| compound | case | functional | remark | result |
|---|---|---|---|---|
| iPr-dad adsorbed on Si-terminated CoSi2(111) | iPr-dad: 1,4-diisopropyl-1,4-diazabutadiene | rev-vdW-DF2 | - | closest N(ads)–Si(surf) contact 1.81 angstrom; closest N(ads)–Co(surf) contact 2.17 angstrom; maximum C-C bond length within the adsorbate 1.53 angstrom; length of the longest C-N bond within the adsorbed species 1.51 angstrom |
| SiHN(C(CH3)(NCH3))(CH3) adsorbed on Si-terminated MnP-type RhSi(011) (axes b < a < c) | - | rev-vdW-DF2 | - | closest N(ads)–Si(surf) contact 1.86 angstrom; closest Si(ads)–Rh(surf) contact 2.29 angstrom; length of the longest C-N bond within the adsorbed species 1.47 angstrom; d(C–C) in the adsorbate 1.50 angstrom; intramolecular N–Si bond length of the adsorbed species 1.84 angstrom; intramolecular Si–H bond length of the adsorbed species 1.50 angstrom |
| NH2/NiSi(010), clean surface, Pnma setting (b shortest) | intact molecule, surface coverage 0.89 nm^-2 | r2SCAN+rVV10 | the thin slab distorts; the surface is metastable, as it has a lower form | shortest bond length between an N atom of the adsorbate and an Si atom of the surface 1.71 angstrom; largest change in nitrogen-hydrogen bond length on adsorption -0.019 angstrom |
| N(CH3)2 adsorbed on Si-terminated tetragonal MoSi2(112) precovered with 2.4 N(CH3)2 per nm² | 1.24 nm² cell | rev-vdW-DF2 | - | closest N(ads)–Si(surf) contact 1.75 angstrom; length of the longest C-H bond within the adsorbed species 1.11 angstrom; length of the longest C-N bond within the adsorbed species 1.46 angstrom |
| atomic N adsorbed on Si(111), with one H on each top Si atom | coverage 0.87 per nm² | r2SCAN+rVV10 | at best metastable, as a reacted form is lower in r2SCAN+rVV10; a bond of the surface opens | shortest bond length between an N atom of the adsorbate and an Si atom of the surface 1.74 angstrom |
| SiCl3N(CH3)2 on the Si-terminated IrSi(011) surface (axes b < a < c) | - | rev-vdW-DF2 | - | closest N(ads)–Si(surf) contact 2.15 angstrom; intramolecular C–N bond length of the adsorbed species 1.50 angstrom; intramolecular N–Si bond length of the adsorbed species 1.80 angstrom; length of the longest Si-Cl bond within the adsorbed species 2.05 angstrom |
| SiIN(CH3)2/C49-TiSi2(021) (Si-terminated, a < c < b) | - | rev-vdW-DF2 | - | closest N(ads)–Si(surf) contact 2.00 angstrom; minimum Si(ads)-Si(surf) bond distance 2.37 angstrom; closest Si(ads)–Ti(surf) contact 2.52 angstrom; length of the longest C-N bond within the adsorbed species 1.49 angstrom; intramolecular N–Si bond length of the adsorbed species 1.89 angstrom; intramolecular Si–I bond length of the adsorbed species 2.51 angstrom |
| SiF3N(CH3)2 on the Si-terminated PtSi(011) surface (axes b < a < c) | - | rev-vdW-DF2 | - | closest N(ads)–Si(surf) contact 2.06 angstrom; intramolecular C–N bond length of the adsorbed species 1.51 angstrom; intramolecular N–Si bond length of the adsorbed species 1.79 angstrom; length of the longest Si-F bond within the adsorbed species 1.58 angstrom |
| CH3NH2 adsorbed on Si-terminated t-WSi2(112) | - | rev-vdW-DF2 | - | closest N(ads)–Si(surf) contact 1.99 angstrom; intramolecular C–H bond length of the adsorbed species 1.10 angstrom; intramolecular C–N bond length of the adsorbed species 1.49 angstrom; intramolecular N–H bond length of the adsorbed species 1.03 angstrom |
| 1,2,4-triazole adsorbed on dried amorphous SiO2, with strained, exposed Si and 1.4 free OH per nm² | coverage 0.69 per nm², intact | r2SCAN+rVV10 | one small patch, and a learned potential made the glass; the surface is metastable, as it has a lower form | shortest bond length between an N atom of the adsorbate and an Si atom of the surface 1.88 angstrom; largest change in carbon-nitrogen bond length on adsorption -0.019 angstrom; largest change in d(N–N) from the free to the adsorbed molecule 0.007 angstrom; largest change in carbon-hydrogen bond length on adsorption -0.001 angstrom |
| SiClN(C(CH3)(NCH3))(CH3) adsorbed on Si-terminated NiSi2(111) | - | rev-vdW-DF2 | - | closest N(ads)–Si(surf) contact 1.90 angstrom; closest Si(ads)–Ni(surf) contact 2.23 angstrom; minimum Si(ads)-Si(surf) bond distance 2.28 angstrom; length of the longest C-N bond within the adsorbed species 1.47 angstrom; d(C–C) in the adsorbate 1.50 angstrom; intramolecular N–Si bond length of the adsorbed species 1.81 angstrom |
| surface-bound SiH3N(CH3)2 on silicon-terminated TaSi2(10-12) | - | rev-vdW-DF2 | some starts fell apart, so it may be short-lived | closest N(ads)–Si(surf) contact 1.98 angstrom; minimum Si(ads)-Si(surf) bond distance 2.57 angstrom; closest Si(ads)–Ta(surf) contact 2.61 angstrom; closest H(ads)–Ta(surf) contact 1.88 angstrom; intramolecular C–N bond length of the adsorbed species 1.48 angstrom; intramolecular N–Si bond length of the adsorbed species 1.90 angstrom |